Calculated properties

compound  symmetry  system  functional  remark  result  measured
HfZr2TiS8  Pm  2D slab, 2L  r²SCAN+D3(BJ)  -  directional harmonic mean hole mass ⟨1/mh*⟩⁻¹ 0.259 mₑ  -
La2Sb(101) surface  P4/nmm  8.2 Å thick  r²SCAN+SOC  -  work function φ 2.35 eV  -
Ti3Cu2  I4/mmm  -  DFT (LDA)  -  average DOS within approximately ±0.2 eV of the Fermi level 1.092 states/eV per atom  -
anatase TiO2  I41/amd  (101) surface, 14.0 Å film  DFT-PBEsol  -  calculated bandgap 2.38 eV  bulk TiO2 (anatase, I41/amd): band gap 3.2 eV (bulk)
MgYPd2  P4/mmm  (110) surface, 9.5 Å film  DFT-PBEsol  -  E_surf 1.10 J/m^2  -
Zr4C3O  Cmmm  -  DFT-PBEsol  -  θD from the mean sound velocity 690.4 K  -
MnPd10  C2/m  (100) surface, 13.4 Å film  DFT-r2SCAN  -  E_surf 1.80 J/m^2  -
Mg2Cd3ZnS6  P3m1  substitutional In impurity at the Cd site (site 1 of 3), 1 out of 12  DFT (LDA)  doubtful: the moment doesn't fit the electron count, so bands are partly filled on this k-mesh  total spin moment per cell 0.564 μ_B; largest local spin magnetic moment μ_spin 0.164 μ_B  -
Ti2PS2  R-3m  2D slab, 2L  vdW-DF3-opt2  -  average DOS within approximately ±0.2 eV of the Fermi level 0.465 states/eV per atom  -
RuPt8  I4/mmm  (110) surface, 11.7 Å film  DFT-HSE06  doubtful: it includes the strain energy of another functional's geometry  E_surf 1.87 J/m^2  -
V8Cr  I4/mmm  -  MACE-MPA-0 (machine-learned potential)  -  cell volume per atom 13.0 A^3/atom  -
Cs2K2HgAs2  R-3m  neutral Cs-on-K antisite, 28-atom cell, from the pure elements  DFT-HSE06  doubtful: it includes the strain energy of another functional's geometry  defect formation enthalpy ΔHf 0.07 eV  -
InGaPSb  Pmm2  (100) surface, 18.9 Å film  r²SCAN+rVV10  -  E_surf 0.50 J/m^2  -
ZrNi4P2  P4_2/mnm  neutral Zr vacancy defect, relative to the pure elements, supercell of 28 atoms  r²SCAN+rVV10  -  defect formation enthalpy ΔHf 3.82 eV  -
Y2HfN3  P-3m1  neutral N vacancy defect (next to 3 Hf and 3 Y), relative to the pure elements, supercell of 24 atoms  DFT-HSE06  doubtful: it includes the strain energy of another functional's geometry  defect formation enthalpy ΔHf 4.19 eV  -
LaYAg2  Fm-3m  (110) surface, 10.4 Å film  DFT-r2SCAN  -  ⟨dNN⟩ 3.047 angstrom; geometric slab thickness excluding atomic radii 8.355 angstrom; minimum interatomic distance 3.013 angstrom  -